First-principles data

In2TeS2 (I41md, No. 109) by DFT-r2SCAN => V/N 32.2 Å³/atom
Sc4AuS2 (Cmcm, No. 63) by DFT-r2SCAN => G 51 GPa, E 130 GPa
orthorhombic ZnGeN2 (110) by DFT-r2SCAN => surface energy 1.80 J/m2
Sr2NiGa (R3m, No. 160) by DFT-r2SCAN => theoretical density 3.95 g/cc, energy above the lowest-energy combination of other phases 18 meV/atom, cohesive energy per atom 3.06 eV per atom, D(EF) 0.88 per eV per atom
NiAl2O4 (Imma), (001) surface by r2SCAN+U+rVV10 (remark: about 3.0 eV less on a face of like energy) => electron affinity (semilocal DFT) 4.72 eV, semi-local DFT ionization potential (IP) 8.76 eV
Ti15OsS32 (Cm, No. 8) by DFT-r2SCAN => K0 50 GPa
InAsO3 (Pnma, No. 62) by DFT-r2SCAN => theoretical minimum direct energy gap 2.73 eV, theoretical band gap with SOC 2.60 eV
Pt4Te3Br4 (P-1, No. 2) by HSE06+D3 => V/N 25.7 Å³/atom
BaCuTe2 (110) (P4/nmm, No. 129) by DFT-r2SCAN => electron work function 4.78 eV
Al2Te4O11 (10-2) (P21/c, No. 14), atoms: as cut, against: InP by HSE06, as a correction to r2SCAN => HSE06 ionization potential 7.25 eV, EA (HSE06) 3.19 eV
TiZn (Fd-3m) by DFT-r2SCAN => G 43 GPa, E 114 GPa
LiTlMgSe3 (Cm, No. 8) by r2SCAN+rVV10 => theoretical density 4.92 g/cc, energy above the lowest-energy combination of other phases 26 meV/atom, cohesive energy per atom 3.27 eV per atom
PbLa7Y24O48 (R-3) by DFT-HSE06 => V/N 15.6 Å³/atom
HgZn4S5 (R3m, No. 160) by r2SCAN+rVV10 => theoretical density 5.05 g/cc, energy above the lowest-energy combination of other phases 30 meV/atom, cohesive energy per atom 3.08 eV per atom
Cu2MgSiSeS3 (Cm, No. 8) by DFT-HSE06 => theoretical minimum direct energy gap 2.68 eV, theoretical density 3.74 g/cc, energy above the lowest-energy combination of other phases 7 meV/atom
Ag2CuAsO4 (P1), Pd on Ag's site by the study of a defect (r2SCAN, along one configuration coordinate) => defect electron-phonon coupling strength (Huang-Rhys S) 5.0, acceptor-related photoluminescence bandwidth (room temperature) 0.27 eV
Mo7SeF48 (Im-3m, No. 229) by HSE06+D3 => theoretical electronic band gap 6.26 eV
Zr4CuN2 (131) (Cmcm, No. 63) by DFT-r2SCAN => surface energy 2.00 J/m2
Bi15ScZr16O56 (R-3m, No. 166) by DFT-r2SCAN => E_f -2.62 eV per atom
BaZnAs2O7 (P21/c, No. 14) by DFT-r2SCAN => K0 59 GPa
Zr3C2 (R-3m, No. 166) by DFT-PBEsol => theoretical density 6.48 g/cc, energy above the lowest-energy combination of other phases 41 meV/atom, D(EF) 0.35 per eV per atom
Zr2Zn2Al (Cmmm, No. 65) by DFT-r2SCAN => elongation of the Wulff shape 1.09, particle flatness (Wulff model) 1.072, fraction of the Wulff shape covered by the predominant {hkl} family 40 %, average surface energy of the equilibrium crystal shape 1.72 J/m2, formation energy E_f of 5 nm NPs -0.182 eV per atom, equilibrium morphology sphericity 0.94
MgAs2 (C2/m, No. 12) by r2SCAN+rVV10 => V/N 20.5 Å³/atom
ErRh3Zn2 (P-3m1, No. 164) by DFT-r2SCAN => theoretical density 11.17 g/cc, energy above the lowest-energy combination of other phases 0 meV/atom, D(EF) 0.52 per eV per atom